Boltzmann equation in the hybrid HSE06 gives NiGeO$_3$ [Pnma, #62] (temperature: 300) a mean width of the phonons, as a share of their frequency, in HSE06 at 300 K of 1.2 % and a share of the lattice thermal conductivity that is tunnelling between modes at 300 K by the Boltzmann equation in HSE06 of 1.72 %.
HSE06 predicts that ZnMnSe$_2$ [I$\bar{4}$2d, #122] (temperature: 300) has a share of the heat-carrying phonons' scattering that is by four-phonon collisions at 300 K by the Boltzmann equation in HSE06 of 16.3 % and a free path beyond which half of the heat is carried at 300 K by the Boltzmann equation in HSE06 of 162.7 nm.
r2SCAN predicts that Ba$_2$InAsO$_6$ [Fm$\bar{3}$m, #225] has a shear modulus of 96 GPa and a Young's modulus of 239 GPa.
HSE06 gives claudetite I (diarsenic trioxide) a calculated least direct gap of 5.23 eV. Experimentally, it has a band gap of 4.0 eV (monoclinic).